DFT results

formula  symmetry  theory  remark  result
Al(111)/1L GeS contact  -  r2SCAN+rVV10  -  unrelaxed work of separation 0.572 J/m²; spacing 2.80 Å; work function of the contact 4.11 eV; change of vacuum level on adding the sheet 0.101 eV
tetragonal FeNi(001)/orthorhombic SrSnO3(010) interface  -  r2SCAN+rVV10  -  shortest distance across 1.90 Å; interface dipole 0.851 eV
ScNbGaC  P-6m2  DFT-r2SCAN  -  formation energy -0.67 eV/atom
Rh2Si on a GaP(110) substrate  -  DFT-r2SCAN  -  interface energy 0.684 J/m²
Fm-3m PrH2(110) on Fm-3m CaS(100), fit 2  -  r2SCAN+rVV10  this method failed a lab check: work of separation  work of separation 0.647 J/m²
trigonal ZrTe2(0001)/trirutile ZnSb2O6(100) interface  -  r2SCAN+rVV10  this method failed a lab check: work of separation  work of separation 0.320 J/m²
hexagonal TaS2(0001)/β′-NbRu(110) interface  -  r2SCAN+rVV10  -  shortest distance across 2.39 Å; contact potential 1.71 eV
fcc Pt(110) on top of rhombohedral TlErS2(0001)  -  r2SCAN+rVV10 with HSE06 band edges  this method failed a lab check: a barrier's change between two metals on one substrate; 4f levels left out  electron barrier 1.66 eV; hole barrier 0.153 eV